[DFT (LDA)] 5L MoS2 (AbA BcB AbA CaC AcA), site letters run upward through the stack, cations lowercase and anions uppercase (remark: not checked against measurements): distance between neighboring atomic planes at the interface of layers 1 and 2 from the bottom = 2.893 Å, distance between neighboring atomic planes at the interface of layers 2 and 3 from the bottom = 2.896 Å, distance between neighboring atomic planes at the interface of layers 3 and 4 from the bottom = 2.898 Å, distance between neighboring atomic planes at the interface of layers 4 and 5 from the bottom = 2.926 Å
[DFT (LDA)] 5-layer stack of BN in Ab Bc Ca Ab Ba stacking, site letters run upward through the stack, cations lowercase and anions uppercase (remark: not checked against measurements): distance between neighboring atomic planes at the interface of layers 1 and 2 from the bottom = 3.226 Å, distance between neighboring atomic planes at the interface of layers 2 and 3 from the bottom = 3.233 Å, distance between neighboring atomic planes at the interface of layers 3 and 4 from the bottom = 3.234 Å, distance between neighboring atomic planes at the interface of layers 4 and 5 from the bottom = 3.253 Å
[DFT (LDA)] van der Waals stack of 4 WS2 monolayers arranged as AbA/BcB/CbC/BcB, site letters run upward through the stack, cations lowercase and anions uppercase (remark: not checked against measurements): distance between neighboring atomic planes at the interface of layers 1 and 2 from the bottom = 2.939 Å, distance between neighboring atomic planes at the interface of layers 2 and 3 from the bottom = 2.948 Å, distance between neighboring atomic planes at the interface of layers 3 and 4 from the bottom = 2.946 Å